We ran ωB97M-V/SMD//B3LYP-D4 with no outer waters on the aqueous species In(C6H4NO2)(H2O)4²⁺ (octahedral, singlet, ligand bound by 1 carboxyl O and 1 ring N; ligand, in any protonation state: picolinate) and found that its q_IAO(In) is 1.68 e, its intrinsic atomic orbital charge on the picolinate ligand is -0.45 e, its mean IAO partial charge on the H₂O ligands is 0.19 e and its q_IAO(most positive H) is 0.450 e. When the aqueous equilibrium [Co(H2O)6]²⁺ + C4H4O6²⁻ ⇌ [Co(C4H4O6)(H2O)3] + 3 H2O (ligand, in any protonation state: L-tartrate) is calculated with PBE0-D3(BJ)/SMD//B3LYP-D4 with 12 explicit outer waters (remark: the same calculation in ωB97M-V/SMD missed its lab check; the method's mean absolute error on like measurements is 2.2 log units), the log10 of the association constant at 25 °C is 8.1. When the elementary step AlH2(N(CH3)3)* → AlH(N(CH3)3)* + H* over the Cu(111) slab is calculated with harmonic transition-state theory on rev-vdW-DF2 (remark: this method missed its lab check on barriers), the log10 kf(200 °C) in s⁻¹ is 12.5, the log10 kf(300 °C) in s⁻¹ is 12.6, the log10 kf(400 °C) in s⁻¹ is 12.8 and the log10 of the site-normalized backward rate constant in s⁻¹ at unit coverages, 300 °C is 12.3. When AlN(10-10), with one NH2 on each top Al and one H on each top N, after replacing 4.3 NH2 per nm² by F (0.93 nm² cell) is calculated with r²SCAN+rVV10, the mean atoms-in-molecules (AIM) charge by Bader partitioning for added F with Al coordination number 1 is -0.89 e and the mean F-Al bond length for added F bonded to 1 Al is 1.675 Å. When Si [Fd-3m, #227] (under [221] uniaxial tensile stress) is calculated with DFT-r2SCAN, the transverse strain ε⊥ orthogonal to [1-10] and the load under an applied tensile strain of 1% is -0.3 %, the transverse strain ε⊥ orthogonal to [1-10] and the load under an applied tensile strain of 2.5% is -0.7 %, the transverse strain ε⊥ orthogonal to [1-10] and the load under an applied tensile strain of 5% is -1.3 %, the transverse strain ε⊥ orthogonal to [1-10] and the load under an applied tensile strain of 7.5% is -2.0 %, the transverse strain ε⊥ orthogonal to [1-10] and the load under an applied tensile strain of 10% is -2.6 % and the transverse strain ε⊥ orthogonal to [1-10] and the load under an applied tensile strain of 12.5% is -3.3 %. When N occupying the oxygen site in a-InGaZnO4 (on O site, pre-defect bond distances to Zn/In/In = 1.96/2.03/2.08 Å) is calculated with HSE06 (relaxed in HSE06) (remark: a learned potential made the glass; not checked against measurements, and a related check on crystals missed; the RPA puts such levels lower in energy; one site in one model), the trap depth Ec − Et (+1/-1) is 0.80 eV. We ran rev-vdW-DF2//r²SCAN+rVV10 on a full inhibitor layer of (dimethylamino)trimethylsilane (bound by SiMe3(NMe2) + H* → SiC3H9* + C2H7N) on a-Al2O3 (7.2 OH/nm²) (2.7 molecules per nm² in a 1.11 nm² surface cell) (remark: r2SCAN+rVV10 missed its lab check on layers' densities and losses; one patch of a glass that a learned potential made; the slab has a lower form) and found that its layer-averaged reaction energy per molecule is -0.95 eV and its adsorption reaction energy of the weakest-bound molecule in the layer (negative = exothermic) is -0.95 eV. When gaseous SiH3(vinyl) (name: vinylsilane) is calculated with B2GP-PLYP-D3(BJ)//ωB97X-D3(BJ) (remark: not checked against measurements), the vertical ionisation energy (VIE) is 10.34 eV and the adiabatic ionization energy is 9.77 eV. When the reaction HF(g) → HF(surface, split or whole) on hydroxylated monoclinic HfO2(-111) (2.3 terminal + 2.3 bridging OH nm⁻²) after adsorbing 3.1 HF nm⁻² (1.31 nm² supercell) is calculated with (RPA+rSE)@PBEsol//r²SCAN+rVV10 (remark: not checked against measurements; rSE may overbind here), the average reaction energy from zero to this coverage is -1.81 eV. We ran r²SCAN+rVV10 on the reaction Si-C + H2 → Si-H + H-C of one molecule with one Si-C bond in amorphous Si36N22C28H54 (SiCN:H, [H] = 39 at.%) (at a representative 1.85 Å Si–C bond, attacked Si coordinated by 1 H, 1 N and 2 C, leaving C by 1 H and 3 Si at 106°, 110° and 116° to the bond) (remark: this method missed its lab check on reaction energies; the glass is a bond-switching model) and found that its change in Gibbs free energy on reaction at 1 bar per gaseous species and 25 °C is 2.12 eV, its change in Gibbs free energy on reaction at 1 bar per gaseous species and 400 °C is 2.61 eV and its change in Gibbs free energy on reaction at 1 bar per gaseous species and 900 °C is 3.27 eV. We ran r²SCAN+rVV10//rev-vdW-DF2 on *AlFI3 → *AlI3 + *F on the Al/Rh-terminated RhAl(110) facet (remark: the same calculation in rev-vdW-DF2 missed its lab check; an adsorbate has partly split; only an estimate, as no saddle converged; further bonds break past the saddle) and found that its ETS − EIS, with the adsorbed reactant as initial state is 1.36 eV. We ran PBE0-D3(BJ)//ωB97X-D3(BJ) on the gas-phase dissociation V(NH2)4 → V(NH2)3 + NH2 (remark: not checked against measurements) and found that its bond cleavage energy at 0 K is 3.19 eV. We ran scalar-relativistic CCSD(T) on an isolated pair of neutral Y and Ta atoms (lowest electronic state found, head-on collision, by centre-of-mass energy) (remark: not checked against measurements; lacks spin-orbit coupling, which matters here) and found that its r_min at 1 eV is 1.920 Å, its r_min at 3 eV is 1.825 Å, its r_min at 10 eV is 1.648 Å, its r_min at 30 eV is 1.439 Å and its r_min at 100 eV is 1.175 Å. We ran r²SCAN with HSE06 band edges + a hydrogenic model with r²SCAN's band mass on interstitial Cu in B-Ta2O5 [C2/c] (in the growth that favours it most, with chemical potentials relative to the elements of 0 eV for Cu) (remark: a lower state may be missing; not checked against measurements) and found that its defect formation energy of the 0 charge state for EF at the valence band edge is 2.68 eV. When the aqueous equilibrium [Au(H2O)2]⁺ + S2O3²⁻ ⇌ [Au(S2O3)(H2O)]⁻ + H2O (ligand, in any protonation state: thiosulfate) is calculated with r²SCAN-D4/SMD//B3LYP-D4 with no outer waters (remark: the same calculation in ωB97M-V/SMD missed its lab check; the method's mean absolute error on like measurements is 8.8 log units), the log10 of the association constant at 25 °C is 29.4. When the reaction aniline → NHPh* + H* (by N-H scission, opening one of the surface's Si-O bonds) on SiO2(101) (α-cristobalite, 4.9 surface Cl/nm²) (lateral cell area 1.63 nm², under 10 Pa of gas) is calculated with transition-state theory on r²SCAN+rVV10 (remark: this method missed its lab check on sticking probabilities; the product can fall back, so it assumes a further step that takes 1 s; with estimated vibrations), the log₁₀ of the net reaction rate per surface site (s⁻¹) at 150 °C, side reactions ignored is -23.3, the log₁₀ of the net reaction rate per surface site (s⁻¹) at 250 °C, side reactions ignored is -21.6, the log₁₀ of the net reaction rate per surface site (s⁻¹) at 350 °C, side reactions ignored is -20.4 and the log₁₀ of the net reaction rate per surface site (s⁻¹) at 450 °C, side reactions ignored is -19.6. When a Ga atom (bonded to 4 O; 3.65 Å from the defect) at interstitial H (charge +1; as a hydroxyl; nearest metals Ga at 2.4 Å, Ga at 2.5 Å, Ga at 3.0 Å, Ga at 3.3 Å and Ga at 3.4 Å) in am-Ga2O3 is calculated with HSE06 on r²SCAN geometries (remark: such values missed their lab check; a learned potential made the glass), the ⁷¹Ga quadrupolar coupling constant C_Q is 21.5 MHz. When polar orthorhombic (Pca21) Hf0.5Zr0.5O2 with Y on 12.5% of the cation sites and W on 6.25% of the cation sites (stress-free, one quasi-random Hf13Zr13Y4W2O64 cell) is calculated with r²SCAN+rVV10, the volumetric mass density is 7.990 g cm⁻³ and the effective phonon frequency of the polar modes is 294 cm^-1. We ran r²SCAN + Boltzmann transport with a constant mean free path on YRuGa3 [Pm-3m, #221] (geometry optimized at the r²SCAN level) (remark: this method missed its lab check; the mean Hall coefficient's sign depends on the scattering that is assumed; the bands' parts of the mean Hall coefficient nearly cancel, so unequal scattering could change even its sign) and found that its ordinary RH (295 K, B → 0) is 2.44 ×10⁻¹⁰ m³/C. We ran rev-vdW-DF2 on the reaction Ru(C6H6)(chd)* → Ru(cyclo[CH2CHCHCHCHCH])(C6H6)* + H* on Ru(0001) precovered with 7.5 O per nm² (1.59 nm² cell, chd: 1,3-cyclohexadiene) and found that its C-H bond length in the transition state (breaking bond) is 1.73 Å, its ν‡ (magnitude of the imaginary frequency, fixed slab) is 694 cm^-1, its Bader charge on the adsorbate in the transition state (net) is 0.25 e and its ZPE difference between transition state and initial state is -0.16 eV. We ran r²SCAN+rVV10 on Fe single atom + V_Se(top) in free-standing 1T-HfSe2 monolayer (as-landed position, atom supplied from below) and found that its atoms-in-molecules (AIM) charge on Fe is 0.10 e, its Hirshfeld spin moment of Fe is 2.35 μB, its total spin moment M_tot is 2 μB, its shortest iron–selenium distance is 2.32 Å and its shortest iron–hafnium distance is 2.73 Å. When the gas-phase reaction Al(MeCp)(CH3)2 → Al(MeCp)(CH3) + CH3 is calculated with RPBE//PBE0-D3(BJ) (remark: not checked against measurements), the heat of reaction, ΔH, at 298 K is 273.6 kJ mol⁻¹. When an ordered monolayer of the thiol C12H10S (R-SH → RS* + ½ H2, R = biphenyl-4-yl) on bare W(110) surface (4.72 molecules per square nanometre, with 2 in the computational cell) is calculated with BEEF-vdW on rev-vdW-DF2 geometries (remark: not checked against measurements), the per-molecule reaction energy ΔEr (from the uncoated surface and gaseous reactant, ΔEr < 0 favorable) is -2.55 eV and the bare-surface work function Φ0 is 5.06 eV. We ran ωB97M-V//ωB97X-D3(BJ) on formation of the Cl⁺ fragment ion from gaseous GaCl(PH3)⁺ by neutral loss of Ga(PH3) (remark: not checked against measurements) and found that its dissociation energy D_0 is 9.35 eV.